Relaxed structures from a DFT study of these cases, among others:
- a bilayer of H-WSTe (Te-W-S from the bottom) on H-WSTe (S-W-Te from the bottom) in AbA BaB stacking; sites lettered from the bottom, anions in capitals
- a bilayer of H-WSTe (Te-W-S from the bottom) on H-WSTe (S-W-Te from the bottom) in AbA CbC stacking; sites lettered from the bottom, anions in capitals
- a bilayer of H-WSTe (Te-W-S from the bottom) on H-WSTe (S-W-Te from the bottom) midway between AbA BaB and AbA CbC stacking; sites lettered from the bottom, anions in capitals
- a bilayer of H-WSTe (Te-W-S from the bottom) on H-WSTe (S-W-Te from the bottom) in AbA AcA stacking; sites lettered from the bottom, anions in capitals
- a bilayer of H-WSTe (Te-W-S from the bottom) on H-WSTe (S-W-Te from the bottom) sliding from AbA BaB to AbA CbC stacking; sites lettered from the bottom, anions in capitals
- a bilayer of H-WSTe (Te-W-S from the bottom) on H-WSTe (S-W-Te from the bottom) with its upper layer shifted 1/6 of the cell's long diagonal from AbA AcA stacking; sites lettered from the bottom, anions in capitals
- a bilayer of H-WSTe (Te-W-S from the bottom) on H-WSTe (S-W-Te from the bottom) with its upper layer shifted 5/12 of the cell's long diagonal from AbA AcA stacking; sites lettered from the bottom, anions in capitals
- a bilayer of H-WSTe (Te-W-S from the bottom) on H-WSTe (S-W-Te from the bottom) with its upper layer shifted 7/12 of the cell's long diagonal from AbA AcA stacking; sites lettered from the bottom, anions in capitals

They can include metastable forms, forms that only their symmetry keeps from distorting, and reference structures, such as a clean host or a free molecule. Many lattices were held, and may come from another functional.

A free-standing sheet (2 S, 2 Te and 2 W atoms), relaxed in r2SCAN+rVV10:
6
Lattice="2.9011 -1.675 0 2.9011 1.675 0 0 0 24" pbc="T T F"
S 0 0 6.507
W 1.934 0 7.984
Te 0 0 9.881
Te 0 0 14.119
W 3.868 0 16.016
S 0 0 17.493

A free-standing sheet (2 S, 2 Te and 2 W atoms), relaxed in r2SCAN+rVV10 with the layers' lateral shift held:
6
Lattice="2.9011 -1.675 0 2.9011 1.675 0 0 0 24" pbc="T T F"
S 0.003 0 6.629
W 1.934 0 8.107
Te 5.799 0 10.004
Te 0.97 0 13.996
W 4.835 0 15.893
S 0.964 0 17.371

A free-standing sheet (2 S, 2 Te and 2 W atoms), relaxed in r2SCAN+rVV10:
6
Lattice="2.9011 -1.675 0 2.9011 1.675 0 0 0 24" pbc="T T F"
S 0 0 6.815
W 1.934 0 8.293
Te 0 0 10.19
Te 1.934 0 13.81
W 0 0 15.707
S 1.934 0 17.185

A free-standing sheet (2 S, 2 Te and 2 W atoms), relaxed in r2SCAN+rVV10 with the layers' lateral shift held:
6
Lattice="2.9011 -1.675 0 2.9011 1.675 0 0 0 24" pbc="T T F"
S 5.8 0 6.77
W 1.934 0 8.248
Te 0.002 0 10.145
Te 2.415 0 13.855
W 0.484 0 15.752
S 2.42 0 17.23

A free-standing sheet (2 S, 2 Te and 2 W atoms), relaxed in r2SCAN+rVV10 with the layers' lateral shift held:
6
Lattice="2.9011 -1.675 0 2.9011 1.675 0 0 0 24" pbc="T T F"
S 5.801 0 6.702
W 1.934 0 8.179
Te 0.001 0 10.076
Te 2.9 0 13.924
W 0.967 0 15.821
S 2.902 0 17.298

A free-standing sheet (2 S, 2 Te and 2 W atoms), relaxed in r2SCAN+rVV10 with the layers' lateral shift held:
6
Lattice="2.9011 -1.675 0 2.9011 1.675 0 0 0 24" pbc="T T F"
S 0 0 6.672
W 1.934 0 8.15
Te 0 0 10.046
Te 3.384 0 13.954
W 1.451 0 15.85
S 3.385 0 17.328

A free-standing sheet (2 S, 2 Te and 2 W atoms), relaxed in r2SCAN+rVV10:
6
Lattice="2.9011 -1.675 0 2.9011 1.675 0 0 0 24" pbc="T T F"
S 0 0 6.674
W 1.934 0 8.152
Te 0 0 10.048
Te 3.868 0 13.952
W 1.934 0 15.848
S 3.868 0 17.326

A free-standing sheet (2 S, 2 Te and 2 W atoms), relaxed in r2SCAN+rVV10 with the layers' lateral shift held:
6
Lattice="2.9011 -1.675 0 2.9011 1.675 0 0 0 24" pbc="T T F"
S 5.801 0 6.596
W 1.934 0 8.074
Te 0.002 0 9.971
Te 4.833 0 14.029
W 2.901 0 15.926
S 4.837 0 17.404

A free-standing sheet (2 S, 2 Te and 2 W atoms), relaxed in rev-vdW-DF2:
6
Lattice="2.8981 -1.6732 0 2.8981 1.6732 0 0 0 25" pbc="T T F"
S 0 0 7.027
W 1.932 0 8.517
Te 0 0 10.434
Te 0 0 14.566
W 3.864 0 16.483
S 0 0 17.973

A free-standing sheet (2 S, 2 Te and 2 W atoms), relaxed in rev-vdW-DF2 with the layers' lateral shift held:
6
Lattice="2.8981 -1.6732 0 2.8981 1.6732 0 0 0 25" pbc="T T F"
S 0.003 0 7.145
W 1.932 0 8.635
Te 5.793 0 10.552
Te 0.969 0 14.448
W 4.83 0 16.365
S 0.963 0 17.855

A free-standing sheet (2 S, 2 Te and 2 W atoms), relaxed in rev-vdW-DF2:
6
Lattice="2.8981 -1.6732 0 2.8981 1.6732 0 0 0 25" pbc="T T F"
S 0 0 7.352
W 1.932 0 8.842
Te 0 0 10.759
Te 1.932 0 14.241
W 0 0 16.158
S 1.932 0 17.648

A free-standing sheet (2 S, 2 Te and 2 W atoms), relaxed in rev-vdW-DF2 with the layers' lateral shift held:
6
Lattice="2.8981 -1.6732 0 2.8981 1.6732 0 0 0 25" pbc="T T F"
S 5.794 0 7.3
W 1.932 0 8.79
Te 0.003 0 10.708
Te 2.412 0 14.292
W 0.483 0 16.21
S 2.418 0 17.7

A free-standing sheet (2 S, 2 Te and 2 W atoms), relaxed in rev-vdW-DF2 with the layers' lateral shift held:
6
Lattice="2.8981 -1.6732 0 2.8981 1.6732 0 0 0 25" pbc="T T F"
S 5.795 0 7.223
W 1.932 0 8.712
Te 0.002 0 10.629
Te 2.896 0 14.371
W 0.966 0 16.288
S 2.9 0 17.777

A free-standing sheet (2 S, 2 Te and 2 W atoms), relaxed in rev-vdW-DF2 with the layers' lateral shift held:
6
Lattice="2.8981 -1.6732 0 2.8981 1.6732 0 0 0 25" pbc="T T F"
S 0 0 7.188
W 1.932 0 8.678
Te 0 0 10.594
Te 3.381 0 14.406
W 1.449 0 16.322
S 3.381 0 17.812

A free-standing sheet (2 S, 2 Te and 2 W atoms), relaxed in rev-vdW-DF2:
6
Lattice="2.8981 -1.6732 0 2.8981 1.6732 0 0 0 25" pbc="T T F"
S 0 0 7.188
W 1.932 0 8.678
Te 0 0 10.594
Te 3.864 0 14.406
W 1.932 0 16.322
S 3.864 0 17.812

A free-standing sheet (2 S, 2 Te and 2 W atoms), relaxed in rev-vdW-DF2 with the layers' lateral shift held:
6
Lattice="2.8981 -1.6732 0 2.8981 1.6732 0 0 0 25" pbc="T T F"
S 5.795 0 7.11
W 1.932 0 8.599
Te 0.002 0 10.516
Te 4.828 0 14.484
W 2.898 0 16.401
S 4.832 0 17.89

A free-standing sheet (2 S, 2 Te and 2 W atoms), relaxed in optB86b-vdW:
6
Lattice="2.8955 -1.6717 0 2.8955 1.6717 0 0 0 25" pbc="T T F"
S 0 0 7.024
W 1.93 0 8.515
Te 0 0 10.432
Te 0 0 14.568
W 3.861 0 16.485
S 0 0 17.976

A free-standing sheet (2 S, 2 Te and 2 W atoms), relaxed in optB86b-vdW with the layers' lateral shift held:
6
Lattice="2.8955 -1.6717 0 2.8955 1.6717 0 0 0 25" pbc="T T F"
S 0.003 0 7.141
W 1.931 0 8.631
Te 5.788 0 10.549
Te 0.968 0 14.451
W 4.826 0 16.369
S 0.962 0 17.859

A free-standing sheet (2 S, 2 Te and 2 W atoms), relaxed in optB86b-vdW:
6
Lattice="2.8955 -1.6717 0 2.8955 1.6717 0 0 0 25" pbc="T T F"
S 0 0 7.349
W 1.93 0 8.839
Te 0 0 10.758
Te 1.93 0 14.242
W 0 0 16.161
S 1.93 0 17.651

A free-standing sheet (2 S, 2 Te and 2 W atoms), relaxed in optB86b-vdW with the layers' lateral shift held:
6
Lattice="2.8955 -1.6717 0 2.8955 1.6717 0 0 0 25" pbc="T T F"
S 5.789 0 7.296
W 1.93 0 8.787
Te 0.003 0 10.705
Te 2.41 0 14.295
W 0.483 0 16.213
S 2.415 0 17.704

A free-standing sheet (2 S, 2 Te and 2 W atoms), relaxed in optB86b-vdW with the layers' lateral shift held:
6
Lattice="2.8955 -1.6717 0 2.8955 1.6717 0 0 0 25" pbc="T T F"
S 5.79 0 7.218
W 1.93 0 8.708
Te 0.002 0 10.626
Te 2.894 0 14.374
W 0.965 0 16.292
S 2.897 0 17.782

A free-standing sheet (2 S, 2 Te and 2 W atoms), relaxed in optB86b-vdW with the layers' lateral shift held:
6
Lattice="2.8955 -1.6717 0 2.8955 1.6717 0 0 0 25" pbc="T T F"
S 0 0 7.184
W 1.93 0 8.675
Te 0 0 10.592
Te 3.378 0 14.408
W 1.448 0 16.325
S 3.378 0 17.816

A free-standing sheet (2 S, 2 Te and 2 W atoms), relaxed in optB86b-vdW:
6
Lattice="2.8955 -1.6717 0 2.8955 1.6717 0 0 0 25" pbc="T T F"
S 0 0 7.184
W 1.93 0 8.675
Te 0 0 10.592
Te 3.861 0 14.408
W 1.93 0 16.325
S 3.861 0 17.816

A free-standing sheet (2 S, 2 Te and 2 W atoms), relaxed in optB86b-vdW with the layers' lateral shift held:
6
Lattice="2.8955 -1.6717 0 2.8955 1.6717 0 0 0 25" pbc="T T F"
S 5.79 0 7.107
W 1.93 0 8.597
Te 0.002 0 10.515
Te 4.824 0 14.485
W 2.896 0 16.403
S 4.827 0 17.893

A free-standing sheet (2 S, 2 Te and 2 W atoms), relaxed in LDA:
6
Lattice="2.8576 -1.6499 0 2.8576 1.6499 0 0 0 24" pbc="T T F"
S 0 0 6.548
W 1.905 0 8.021
Te 0 0 9.924
Te 0 0 14.076
W 3.81 0 15.979
S 0 0 17.452

A free-standing sheet (2 S, 2 Te and 2 W atoms), relaxed in LDA with the layers' lateral shift held:
6
Lattice="2.8576 -1.6499 0 2.8576 1.6499 0 0 0 24" pbc="T T F"
S 0.002 0 6.687
W 1.905 0 8.161
Te 5.713 0 10.064
Te 0.955 0 13.936
W 4.763 0 15.839
S 0.95 0 17.313

A free-standing sheet (2 S, 2 Te and 2 W atoms), relaxed in LDA:
6
Lattice="2.8576 -1.6499 0 2.8576 1.6499 0 0 0 24" pbc="T T F"
S 0 0 6.936
W 1.905 0 8.41
Te 0 0 10.315
Te 1.905 0 13.685
W 0 0 15.59
S 1.905 0 17.064

A free-standing sheet (2 S, 2 Te and 2 W atoms), relaxed in LDA with the layers' lateral shift held:
6
Lattice="2.8576 -1.6499 0 2.8576 1.6499 0 0 0 24" pbc="T T F"
S 5.712 0 6.873
W 1.905 0 8.348
Te 0.003 0 10.252
Te 2.378 0 13.748
W 0.476 0 15.652
S 2.384 0 17.127

A free-standing sheet (2 S, 2 Te and 2 W atoms), relaxed in LDA with the layers' lateral shift held:
6
Lattice="2.8576 -1.6499 0 2.8576 1.6499 0 0 0 24" pbc="T T F"
S 5.714 0 6.775
W 1.905 0 8.249
Te 0.002 0 10.152
Te 2.856 0 13.848
W 0.953 0 15.751
S 2.859 0 17.225

A free-standing sheet (2 S, 2 Te and 2 W atoms), relaxed in LDA with the layers' lateral shift held:
6
Lattice="2.8576 -1.6499 0 2.8576 1.6499 0 0 0 24" pbc="T T F"
S -0.001 0 6.719
W 1.905 0 8.193
Te 0.001 0 10.096
Te 3.333 0 13.904
W 1.429 0 15.807
S 3.334 0 17.281

A free-standing sheet (2 S, 2 Te and 2 W atoms), relaxed in LDA:
6
Lattice="2.8576 -1.6499 0 2.8576 1.6499 0 0 0 24" pbc="T T F"
S 0 0 6.715
W 1.905 0 8.189
Te 0 0 10.092
Te 3.81 0 13.908
W 1.905 0 15.811
S 3.81 0 17.285

A free-standing sheet (2 S, 2 Te and 2 W atoms), relaxed in LDA with the layers' lateral shift held:
6
Lattice="2.8576 -1.6499 0 2.8576 1.6499 0 0 0 24" pbc="T T F"
S 5.715 0 6.635
W 1.905 0 8.109
Te 0.001 0 10.012
Te 4.762 0 13.988
W 2.858 0 15.891
S 4.763 0 17.365

A free-standing sheet (2 S, 2 Te and 2 W atoms), relaxed in r2SCAN+rVV10 with the layers' lateral shift held:
6
Lattice="2.9011 -1.675 0 2.9011 1.675 0 0 0 24" pbc="T T F"
S 2.9 1.673 6.666
W 1.934 0 8.144
Te 2.902 -1.672 10.041
Te 2.9 0.416 13.959
W 0.967 0.419 15.856
S 2.902 0.421 17.334
